HISS gives the (10-11) surface of LaY4Al2 in R-3m (13.5 Å film) a workfunction of 3.08 eV. DFT-PBEsol predicts that the (110) surface of MgZr3Co2 in P4/mmm (4.3 Å film) has a workfunction of 3.57 eV. DFT-HSE06 predicts that a (001) film of Mg5In2Sn2 (approximately 12 Å thick, indexed in the ordered unit cell, with Ga on the outermost In sites) has a workfunction of 3.74 eV. DFT (LDA) gives the Sc4RhPd3 (110) surface in P4/mmm (4.5 Å thick) a workfunction of 3.25 eV. DFT-HSE06 predicts that the (11-20) surface of BaZnAl2 in R-3m (8.6 Å film) has a workfunction of 3.32 eV. DFT-PBEsol gives the Cu3Sn (10-10) surface in P63/mmc (4.8 Å thick) a workfunction of 4.41 eV. DFT-PBEsol predicts that the NiCu4Al5 (101) surface in P4/mmm (11.6 Å thick) has a workfunction of 4.51 eV. DFT-PBEsol predicts that the ScIrCoGa (110) surface in F-43m (8.6 Å thick) has a workfunction of 4.25 eV. DFT-HSE06 predicts that the MgNiSi (010) surface in Pnma (5.9 Å thick) has a workfunction of 4.28 eV. DFT-PBEsol predicts that the BaIrSnGe (100) surface in P4/nmm (8.4 Å thick) has a workfunction of 2.98 eV. v2-sregTM predicts that the ZrCoSi (100) surface in P4/nmm (16.7 Å thick) has a workfunction of 3.96 eV. DFT-PBEsol predicts that the Ni6GeTe2 (100) surface in I4mm (5.5 Å thick) has a workfunction of 4.63 eV. DFT (LDA) predicts that the Sc2TiMnSi2 (001) surface in P-4m2 (21.1 Å thick) has a workfunction of 3.12 eV. DFT-HSE06 predicts that the ScAgZn2 (110) surface in Fm-3m (4.5 Å thick) has a workfunction of 3.94 eV. DFT-PBEsol gives the (10-10) surface of Pd5Sn in R32 (5.5 Å film) a workfunction of 4.89 eV. optB88-vdW gives the (001) surface of BaSrGe3 in Cmcm (10.5 Å film) a workfunction of 2.67 eV.